First-principles data

substitutional La at the Ti site in an amorphous HfO$_{2}$ stack between TiN(001) electrodes (interface #1, 0.7 Å from the electrode's outermost atomic layer, first shell of 5 N and 1 O, 8.6×10¹³/cm²) was studied in DFT (PBEsol) (remark: one site in one model; not checked against measurements), where its formation energy at the electrode's Fermi level (against double hcp La and hcp Ti) equals 1.63 eV.
Within r2SCAN+rVV10, a 3-atom Mn cluster on H-terminated Ru(0001), H in fcc sites at full monolayer coverage (most stable flat-lying geometry) is found to have a shortest Mn-Mn distance within the cluster of 2.62 Å, a shortest distance to a surface H atom of 1.96 Å, a net Bader charge on the cluster of 1.75 e, a net Hirshfeld spin moment on the cluster of 4.2 μB and an adhesion energy against the free cluster frozen in this shape (positive if bound) of 6.90 eV.
the aqueous conversion of [Ce(C2H6O7P2)(OH)(H2O)5]⁺ (dodecahedral, singlet, ligand bound by 2 phosphoryl O, protonated at alcohol O and phosphoryl O ×2) to [Ce(C2H6O7P2)(OH)(H2O)4]⁺ (capped trigonal prismatic, singlet, ligand bound by 2 phosphoryl O, protonated at alcohol O and phosphoryl O ×2) (balanced by liquid water; ligand, in any protonation state: 1-hydroxyethane-1,1-diphosphonate) was studied in ωB97M-V/SMD//B3LYP-D4 with no outer waters (remark: not checked against measurements), where its standard Gibbs energy change at 25 °C equals 8.7 kJ/mol.
adsorbed H$_{2}$O on Ir(100) was studied in r2SCAN+rVV10//rev-vdW-DF2 (remark: the same calculation in rev-vdW-DF2 missed its lab check), where its adsorption energy (negative if bound) equals -0.72 eV.
an additional rhodium atom in the amorphous Si$_{4}$O$_{5}$N$_{2}$ matrix (averaged over cells with only the lowest-energy site of each counted) was studied in r2SCAN+rVV10 on r2SCAN geometries (remark: not checked against measurements; a learned potential made the glass; inside a band), where its transition level above valence band (+3/+2) equals -1.22 eV.
Within r2SCAN meta-GGA, TaS3 (C2/m) (r2SCAN structure, axes b < c < a) (remark: without dispersion, so weakly bound layers or chains may lie too far apart) is found to have a product ρλ of resistivity and mean free path (constant mean free path, from the conductivity's mean over directions) of 69.2 ×10⁻¹⁶ Ω m².
Within DD-r2SCAN, Mg$_\text{Si}$-Si$_\text{C}$ in 4H-silicon carbide (C(k) and Si(k) sites, spin moment 2 μB in the +2 charge state and 1 μB in the +1 charge state, with the +1 state in a metastable geometry) (remark: one charge is never the lowest (negative U); it has rearranged away from the named sites) is found to have a mass-weighted displacement ΔQ between the charge states (+2/+1) of 1.04 amu^½ Å and a largest displacement of an atom between the charge states (+2/+1) of 0.09 Å.
A surface Hf atom (bonded to 6 O, and to N of the adsorbate; 1.0 Å below the adsorbate-free surface's top heavy atom; one of 2 alike) beside intact adsorbed Hf(NMe2)4 on hydroxylated monoclinic HfO$_{2}$ (001) facet with 7.6 μ-OH groups per nm² (0.95 nm⁻² coverage) was studied in r2SCAN+rVV10 (remark: at best metastable, as a reacted form is lower), where its shortest bond length Hf-O equals 1.99 Å, its longest bond length Hf-O equals 2.31 Å and its bond length Hf-N (to the adsorbate) equals 2.51 Å.